First-principles data

We ran MACE-MPA-0 (machine-learned potential) on a neutral Mn-on-Pd antisite defect (next to 2 Mn and 10 Pd) in MnPd8 (space group #139) (in the manganese-rich limit, using a cell of 27 atoms) and found that its defect formation energy is -0.88 eV.
When a neutral Nb-on-Ti antisite defect in Ti4Nb4Zn (space group #139) (27-atom supercell, referenced to the pure elements) is calculated with r2SCAN meta-GGA, the defect formation energy is -0.06 eV.
We ran SevenNet-l3i5 (machine-learned potential) on a neutral Fe-on-Ta antisite defect in Ta4FeP (space group #124) (24-atom supercell, referenced to the pure elements) and found that its defect formation energy is 0.40 eV.
We ran SCAN+rVV10 on a neutral Hf-on-Zr antisite defect in Hf3Zr3PdSb2 (space group #157) (27-atom supercell, referenced to the pure elements) (remark: doubtful: it includes the strain energy of another functional's geometry) and found that its defect formation energy is 0.41 eV.
When a neutral vacant Zr site (14-fold site) in Zr4RhCu3 (space group #166) (32-atom supercell, referenced to the pure elements) is calculated with r2SCAN meta-GGA, the defect formation energy is 1.83 eV.
When a neutral Pd-on-Ir antisite in IrPd3 (space group I4/mmm) (32-atom cell, Ir-rich) is calculated with DFT (PBEsol), the defect formation energy is -0.84 eV.
When a neutral Sn-on-Ge antisite defect (site 3 of 3) in SnGe3 (space group #166) (in the germanium-rich limit, using a cell of 32 atoms) is calculated with SCAN+rVV10 (remark: doubtful: it includes the strain energy of another functional's geometry), the defect formation energy is 0.08 eV.
When a neutral In-on-Ti antisite defect in TiIr2In (space group #139) (32-atom supercell, referenced to the pure elements) is calculated with DFT (PBEsol), the defect formation energy is 2.22 eV.
When a neutral Cr-on-vanadium antisite defect in V2Cr3 (space group #139) (in the vanadium-rich limit, using a cell of 25 atoms) is calculated with SCAN (remark: doubtful: it includes the strain energy of another functional's geometry), the defect formation energy is 0.34 eV.
When a neutral Ge-on-Mg antisite defect (site 2 of 3) in Sr2Mg4InGe3 (space group #115) (30-atom supercell, referenced to the pure elements) is calculated with HSE06 hybrid DFT (remark: doubtful: it includes the strain energy of another functional's geometry), the defect formation energy is 1.22 eV.
When a neutral Y vacancy in YCoGe (space group P4/nmm) (24-atom cell, from the pure elements) is calculated with DFT (PBEsol), the defect formation energy is 3.29 eV.
We ran DFT (PBEsol) on the neutral Fr self-interstitial in FrAgS (space group #63) (24-atom supercell, referenced to the pure elements) and found that its defect formation energy is 2.04 eV.
We ran DFT (PBEsol) on a neutral vacant Sn site in K2SnSe3 (space group #2) (36-atom supercell, referenced to the pure elements) and found that its defect formation energy is 2.04 eV.
We ran DFT-LDA on a neutral interstitial H atom in V6CrGe (space group #200) (32-atom supercell, referenced to the pure elements) (remark: doubtful: it includes the strain energy of another functional's geometry) and found that its defect formation energy is -0.70 eV.
When a neutral vacant Sr site in SrNi2Ge (space group #194) (32-atom supercell, referenced to the pure elements) is calculated with vdW-DF-cx (remark: doubtful: it includes the strain energy of another functional's geometry), the defect formation energy is 3.11 eV.
When a neutral vacant P site (site 1 of 2) in La5P4Sb (space group #12) (30-atom supercell, referenced to the pure elements) is calculated with PET-OMAD-S (machine-learned potential), the defect formation energy is 2.31 eV.
We ran DFT-LDA on a neutral interstitial O atom in Cd2GeSe4 (space group #82) (35-atom supercell, referenced to the pure elements) (remark: doubtful: it includes the strain energy of another functional's geometry) and found that its defect formation energy is -0.93 eV.
When a neutral vacant Au site (5-fold site) in La2IrAu3Ga4 (space group #115) (30-atom supercell, referenced to the pure elements) is calculated with DFT (PBEsol), the defect formation energy is 1.79 eV.
When a neutral vacant Cd site (site 5 of 6) in MgCd6Se6Te (space group #160) (42-atom supercell, referenced to the pure elements) is calculated with MACE-MPA-0 (machine-learned potential), the defect formation energy is 2.22 eV.
We ran HSE06 hybrid DFT on a neutral Ba vacancy in NaBa2Ta3O9 (space group P-3m1) (30-atom cell, from the pure elements) (remark: doubtful: it includes the strain energy of another functional's geometry) and found that its defect formation energy is 2.05 eV.
We ran MACE-MPA-0 (machine-learned potential) on a neutral vacant Ru site (next to 4 Co, 4 Ru and 4 Ta) in Ta2Ru3Co3 (space group #99) (32-atom supercell, referenced to the pure elements) and found that its defect formation energy is 2.23 eV.
We ran DFT (PBEsol) on a neutral Fe vacancy (site 2 of 2) in MnFe6Ga6 (space group Immm) (26-atom cell, from the pure elements) and found that its defect formation energy is 1.62 eV.
We ran r2SCAN meta-GGA on the neutral I self-interstitial in Sr4GeTeI2 (space group #10) (32-atom supercell, referenced to the pure elements) and found that its defect formation energy is -1.29 eV.
When a neutral vacant Co site in RuCo2CuAl4 (space group #166) (32-atom supercell, referenced to the pure elements) is calculated with optPBE-vdW, the defect formation energy is 0.80 eV.